PBEsol gives Pb2FrF5 (space group I4/mmm, no. 139) an energy of formation of -2.4 eV per atom.
r²SCAN-L predicts that ordered Y2Al0.5Ga0.5Si2 (space group C2/m, no. 12) has a density of states within about 0.4 eV of the Fermi level of 0.458 states/eV per atom and an energy of mixing from Y2AlSi2 and Y2GaSi2 in the Immm structure of 1.424 meV/atom.